Computed values

Compound  Symmetry  Theory  Result
YbPdBi  #216  r2SCAN+rVV10  free-carrier plasma frequency 2.46 eV; Fermi velocity vF (rms) 1.34 ×10⁵ m/s; resistivity–mean free path product (ρλ) 20.3 ×10⁻¹⁶ Ω m²
La2Pd7Al12  #174  r2SCAN meta-GGA  bulk modulus 119 GPa
KLiNp2Cl8  #2  r2SCAN+U  magnetization 0.26 T
Mg2Ti3VS8  #8  r2SCAN meta-GGA  computed band gap in the semiconducting spin channel 1.65 eV
Cr3C2  Pnma  r2SCAN meta-GGA  volume-normalized absorption cross section of a small nanosphere in water (400–700 nm) 10 μm²/μm³; volume-normalized absorption cross section of a small nanosphere in water (700–1350 nm) 3.4 μm²/μm³
InNpBr4  #15  r2SCAN+rVV10 shifted to the HSE06 gap  photon energy hν at the 1 per micron onset of direct absorption 3.35 eV; computed blueshift of the absorption onset from the bandgap 0.13 eV; photon energy hν at the 10 per micron onset of direct absorption 4.18 eV; absorption coefficient at 589 nm from direct transitions 0.00 per μm; ideal PCE at 0.5 μm absorber thickness (direct transitions only) 1.7 %
Ti2CoAg  #123  r2SCAN meta-GGA  interband contribution to ε2 at 3 eV 17; interband contribution to ε2 at 5 eV 8.8
CoPtO4  Fdd2  r2SCAN+U  elastic stiffness constant C44 128 GPa; elastic stiffness constant C55 110 GPa; elastic stiffness constant C66 217 GPa
LaNiRhGaAs  #129  r2SCAN meta-GGA  width of the photon-energy range with hyperbolic dispersion 0.00 eV; mean imaginary part of the interband dielectric function from 800 to 2500 nm 27
Ba2Te3  P-1  r2SCAN with spin–orbit coupling  spin splitting of the valence band 0.00 meV; valence-band spin-splitting strength αv 0.00 eV Å; conduction-band spin splitting Δc 0.00 meV; conduction-band spin-splitting coefficient α 0.00 eV Å
CrPt3Cu2  #65  r2SCAN meta-GGA  average Bader charge of Cr 1.11 e; average Bader charge of Pt -0.60 e; average Bader charge of Cu 0.35 e
KMn2SnBr8  #147  r2SCAN+U+rVV10  density of states effective mass for electrons 0.21 mₑ; electron effective density of states (Nc) at 300 K 2.5e+18 cm^-3; energy separation to the next conduction band of the same spin 3.46 eV; energy separation to the opposite-spin conduction band minimum 2.93 eV; hole effective mass mp* 5.7 mₑ; density-of-states mass md* for holes 8.8 mₑ
Ca2Pt3AgSn4  P-4m2  r2SCAN meta-GGA  perceptual lightness L* 82; a* (CIELAB colour) 0.00; CIELAB yellow-blue coordinate b* 14; chroma in the CIE L*a*b* colour space 14
Na2AgNpS4  P2/m  r2SCAN meta-GGA  cell volume per atom 21.7 Å³/atom
C3N3Cl3  #15  r2SCAN+rVV10  bulk modulus 14 GPa
Mg2AgGa  #123  r2SCAN meta-GGA  volume-normalized absorption cross section of a small nanosphere in water (400–700 nm) 13 μm²/μm³; volume-normalized absorption cross section of a small nanosphere in water (700–1350 nm) 1.7 μm²/μm³
Ce(IO3)2F2  #33  r2SCAN meta-GGA  nearest-neighbour I–O distance 1.79 Å; nearest-neighbour Ce–F distance 2.13 Å
Ca3RuGa3  C2/m  r2SCAN meta-GGA  volume-normalized absorption cross section of a small nanosphere in water (400–700 nm) 24 μm²/μm³; volume-normalized absorption cross section of a small nanosphere in water (700–1350 nm) 7.1 μm²/μm³
Ti4Mo3Rh  #47  r2SCAN meta-GGA  E_form -0.28 eV atom⁻¹
CoVS2  #62  r2SCAN meta-GGA  average Bader volume of Co 12.0 Å^3; average Bader volume of V 10.2 Å^3; average Bader volume of S 19.6 Å^3
Ti8Sn2Bi  #12  r2SCAN meta-GGA  DOS at the Fermi level (SOC included) 0.69 per eV per atom
Cu4ZnS4  I-42m  r2SCAN meta-GGA  perceptual lightness L* 38; a* (CIELAB colour) -14; CIELAB yellow-blue coordinate b* -20; chroma in the CIE L*a*b* colour space 25
CaCuMgF6  #163  HSE06 hybrid DFT  size of the largest magnetic moment inside any copper atomic sphere 0.84 μ_B
ScRh4ZnAl2  P4/mmm  r2SCAN meta-GGA  real part of the relative permittivity at 633 nm 4.5; imaginary part of the dielectric function at 633 nm 18
Ca4Ni3Cu  #25  r2SCAN meta-GGA  average Bader volume of Ca 15.8 Å^3; average Bader volume of Ni 28.5 Å^3; average Bader volume of Cu 28.6 Å^3
ScRh2IrB  P4/mmm  r2SCAN meta-GGA  R at λ = 450 nm 57 %; R at λ = 550 nm 54 %; R at λ = 633 nm 52 %; R at λ = 650 nm 52 %
double perovskite LiLa2SbO6  -  r2SCAN meta-GGA  average Bader volume of Li 3.1 Å^3; average Bader volume of La 18.0 Å^3; average Bader volume of Sb 8.6 Å^3; average Bader volume of O 13.5 Å^3
Cu2RuO5  #12  r2SCAN+U  largest sphere-integrated spin magnetic moment 0.70 μ_B; energy difference E_non-AM − EAM between the most stable non-altermagnetic and altermagnetic orders -51 meV per magnetic atom
Fe2Co3Si  Cmmm  r2SCAN meta-GGA  average Bader volume of Fe 10.4 Å^3; average Bader volume of Co 11.4 Å^3; average Bader volume of Si 11.9 Å^3
Y6Rh2Bi  #71  r2SCAN meta-GGA  E_form -0.65 eV atom⁻¹
Zr2TaZn  #47  r2SCAN meta-GGA  interband contribution to ε2 at 0.5 eV 48; interband contribution to ε2 at 0.75 eV 37; interband contribution to ε2 at 1 eV 39; interband contribution to ε2 at 1.25 eV 37; interband contribution to ε2 at 1.5 eV 30; interband contribution to ε2 at 2 eV 22
Sc3RuGa3Sn2  P-62m  r2SCAN meta-GGA  real part of the relative permittivity at 633 nm 11; imaginary part of the dielectric function at 633 nm 19